DFT results

Crystal & Case & Functional & Remark & Result \\
\hline
an isolated pair of neutral Be and K atoms & lowest electronic state found, relative to the separate atoms & scalar-relativistic CCSD(T) & not checked against measurements & interaction energy at a separation of 2.2 Å 1.468 eV; interaction energy at a separation of 2.4 Å 0.943 eV; interaction energy at a separation of 2.6 Å 0.477 eV; interaction energy at a separation of 2.8 Å 0.188 eV; interaction energy at a separation of 3 Å 0.031 eV \\
an isolated pair of neutral Cl and Ti atoms & lowest electronic state found, relative to the separate atoms & scalar-relativistic PBE0 & not checked against measurements & interaction energy at a separation of 1.8 Å -2.241 eV; interaction energy at a separation of 2 Å -4.067 eV \\
Zr–Hg pair (neutral atoms, isolated) & lowest state found, E(AB) − E(A) − E(B) & scalar-relativistic Hartree-Fock & not checked against measurements & interaction energy at a separation of 1.4 Å 52.26 eV; interaction energy at a separation of 1.5 Å 36.25 eV; interaction energy at a separation of 1.6 Å 25.49 eV; interaction energy at a separation of 1.8 Å 12.90 eV; interaction energy at a separation of 2 Å 6.540 eV; interaction energy at a separation of 2.2 Å 3.236 eV \\
K–Tl pair (neutral atoms, isolated) & lowest state found, E(AB) − E(A) − E(B) & scalar-relativistic r²SCAN & not checked against measurements; lacks spin-orbit coupling, which matters here & interaction energy at a separation of 1.6 Å 19.32 eV; interaction energy at a separation of 1.8 Å 9.711 eV; interaction energy at a separation of 2 Å 4.836 eV; interaction energy at a separation of 2.2 Å 2.292 eV; interaction energy at a separation of 2.4 Å 0.966 eV; interaction energy at a separation of 2.6 Å 0.303 eV \\
S–Bi pair (neutral atoms, isolated) & lowest state found, E(AB) − E(A) − E(B) & scalar-relativistic r²SCAN & not checked against measurements & interaction energy at a separation of 0.3 Å 7811.6 eV; interaction energy at a separation of 0.35 Å 5285.8 eV; interaction energy at a separation of 0.4 Å 3687.6 eV; interaction energy at a separation of 0.45 Å 2633.4 eV; interaction energy at a separation of 0.5 Å 1926.8 eV; interaction energy at a separation of 0.6 Å 1104.7 eV \\
Al–Ir pair (neutral atoms, isolated) & lowest state found, E(AB) − E(A) − E(B) & scalar-relativistic Hartree-Fock & not checked against measurements; lacks spin-orbit coupling, which matters here & interaction energy at a separation of 0.9 Å 183.3 eV; interaction energy at a separation of 1 Å 115.7 eV; interaction energy at a separation of 1.1 Å 73.84 eV; interaction energy at a separation of 1.2 Å 47.07 eV; interaction energy at a separation of 1.3 Å 30.31 eV; interaction energy at a separation of 1.4 Å 19.58 eV \\
Kr–Sn pair (neutral atoms, isolated) & lowest state found, E(AB) − E(A) − E(B) & scalar-relativistic ωB97M-V & not checked against measurements & interaction energy at a separation of 1.3 Å 68.08 eV; interaction energy at a separation of 1.4 Å 47.34 eV; interaction energy at a separation of 1.5 Å 32.99 eV; interaction energy at a separation of 1.6 Å 22.99 eV; interaction energy at a separation of 1.8 Å 11.15 eV; interaction energy at a separation of 2 Å 5.384 eV \\
an isolated pair of neutral Ge and Ba atoms & lowest electronic state found, relative to the separate atoms & scalar-relativistic CCSD(T) & not checked against measurements & interaction energy at a separation of 0.9 Å 319.7 eV; interaction energy at a separation of 1 Å 206.1 eV; interaction energy at a separation of 1.1 Å 137.6 eV; interaction energy at a separation of 1.2 Å 93.63 eV; interaction energy at a separation of 1.3 Å 64.05 eV; interaction energy at a separation of 1.4 Å 43.73 eV \\
Nb–Te pair (neutral atoms, isolated) & lowest state found, E(AB) − E(A) − E(B) & scalar-relativistic MP2 & not checked against measurements & interaction energy at a separation of 2.4 Å -3.954 eV \\
N–Pb pair (neutral atoms, isolated) & lowest state found, E(AB) − E(A) − E(B) & scalar-relativistic CCSD(T) & not checked against measurements; lacks spin-orbit coupling, which matters here & interaction energy at a separation of 1.4 Å 7.808 eV; interaction energy at a separation of 1.5 Å 3.270 eV; interaction energy at a separation of 1.6 Å 0.545 eV; interaction energy at a separation of 1.8 Å -1.725 eV \\
an isolated pair of neutral C and Se atoms & lowest electronic state found, relative to the separate atoms & scalar-relativistic MP2 & not checked against measurements & interaction energy at a separation of 0.125 Å 9688.7 eV; interaction energy at a separation of 0.15 Å 6979.3 eV; interaction energy at a separation of 0.2 Å 3981.1 eV; interaction energy at a separation of 0.25 Å 2518.9 eV; interaction energy at a separation of 0.3 Å 1721.0 eV; interaction energy at a separation of 0.35 Å 1203.7 eV \\
He–Hf pair (neutral atoms, isolated) & lowest state found, E(AB) − E(A) − E(B) & scalar-relativistic PBE0 & not checked against measurements; lacks spin-orbit coupling, which matters here & interaction energy at a separation of 3.25 Å 0.050 eV \\
an isolated pair of neutral As and Sn atoms & lowest electronic state found, relative to the separate atoms & scalar-relativistic LDA & not checked against measurements & interaction energy at a separation of 2.2 Å -3.478 eV \\
an isolated pair of neutral H and O atoms & lowest electronic state found, relative to the separate atoms & scalar-relativistic PBE0 & not checked against measurements & interaction energy at a separation of 0.05 Å 1738.3 eV; interaction energy at a separation of 0.07 Å 1126.0 eV; interaction energy at a separation of 0.1 Å 690.8 eV; interaction energy at a separation of 0.125 Å 499.0 eV; interaction energy at a separation of 0.15 Å 376.3 eV; interaction energy at a separation of 0.2 Å 229.7 eV \\
P–Tl pair (neutral atoms, isolated) & lowest state found, E(AB) − E(A) − E(B) & scalar-relativistic ωB97M-V & not checked against measurements; lacks spin-orbit coupling, which matters here & interaction energy at a separation of 1.6 Å 9.436 eV; interaction energy at a separation of 1.8 Å 2.956 eV; interaction energy at a separation of 2 Å 0.307 eV; interaction energy at a separation of 2.2 Å -1.048 eV; interaction energy at a separation of 2.4 Å -1.507 eV \\
Nb–Hg pair (neutral atoms, isolated) & lowest state found, E(AB) − E(A) − E(B) & scalar-relativistic LDA & not checked against measurements & interaction energy at a separation of 0.35 Å 10946.6 eV; interaction energy at a separation of 0.4 Å 7529.0 eV; interaction energy at a separation of 0.45 Å 5256.9 eV; interaction energy at a separation of 0.5 Å 3742.9 eV; interaction energy at a separation of 0.6 Å 2046.6 eV; interaction energy at a separation of 0.7 Å 1193.4 eV \\
Li–Ar pair (neutral atoms, isolated) & lowest state found, E(AB) − E(A) − E(B) & scalar-relativistic MP2 & not checked against measurements & interaction energy at a separation of 1.2 Å 12.03 eV; interaction energy at a separation of 1.3 Å 8.050 eV; interaction energy at a separation of 1.4 Å 5.363 eV; interaction energy at a separation of 1.5 Å 3.569 eV; interaction energy at a separation of 1.6 Å 2.381 eV; interaction energy at a separation of 1.8 Å 1.091 eV \\
O–Zr pair (neutral atoms, isolated) & lowest state found, E(AB) − E(A) − E(B) & scalar-relativistic PBE0 & not checked against measurements & interaction energy at a separation of 0.45 Å 896.5 eV; interaction energy at a separation of 0.5 Å 667.3 eV; interaction energy at a separation of 0.6 Å 382.8 eV; interaction energy at a separation of 0.7 Å 217.7 eV; interaction energy at a separation of 0.8 Å 121.6 eV; interaction energy at a separation of 0.9 Å 66.93 eV \\
As–Cs pair (neutral atoms, isolated) & lowest state found, E(AB) − E(A) − E(B) & scalar-relativistic LDA & not checked against measurements & interaction energy at a separation of 2.2 Å 0.455 eV; interaction energy at a separation of 2.4 Å -0.453 eV; interaction energy at a separation of 2.6 Å -1.009 eV; interaction energy at a separation of 2.8 Å -1.405 eV \\
Al–Se pair (neutral atoms, isolated) & lowest state found, E(AB) − E(A) − E(B) & scalar-relativistic PBE0 & not checked against measurements & interaction energy at a separation of 1.2 Å 33.31 eV; interaction energy at a separation of 1.3 Å 21.39 eV; interaction energy at a separation of 1.4 Å 12.85 eV; interaction energy at a separation of 1.5 Å 6.827 eV; interaction energy at a separation of 1.6 Å 2.676 eV; interaction energy at a separation of 1.8 Å -1.864 eV \\
B–Xe pair (neutral atoms, isolated) & lowest state found, E(AB) − E(A) − E(B) & scalar-relativistic Hartree-Fock & not checked against measurements & interaction energy at a separation of 0.45 Å 820.6 eV; interaction energy at a separation of 0.5 Å 622.8 eV; interaction energy at a separation of 0.6 Å 368.3 eV; interaction energy at a separation of 0.7 Å 228.4 eV; interaction energy at a separation of 0.8 Å 149.2 eV; interaction energy at a separation of 0.9 Å 101.3 eV \\
Ne–Ba pair (neutral atoms, isolated) & lowest state found, E(AB) − E(A) − E(B) & scalar-relativistic PBE0 & not checked against measurements & interaction energy at a separation of 3.25 Å 0.085 eV; interaction energy at a separation of 3.5 Å 0.051 eV \\
an isolated pair of neutral Ga and Hf atoms & lowest electronic state found, relative to the separate atoms & scalar-relativistic LDA & not checked against measurements & interaction energy at a separation of 0.8 Å 439.5 eV; interaction energy at a separation of 0.9 Å 264.4 eV \\
V–Tc pair (neutral atoms, isolated) & lowest state found, E(AB) − E(A) − E(B) & scalar-relativistic CCSD(T) & not checked against measurements & interaction energy at a separation of 0.7 Å 524.7 eV; interaction energy at a separation of 0.8 Å 290.6 eV; interaction energy at a separation of 0.9 Å 164.3 eV; interaction energy at a separation of 1 Å 93.88 eV; interaction energy at a separation of 1.1 Å 52.81 eV \\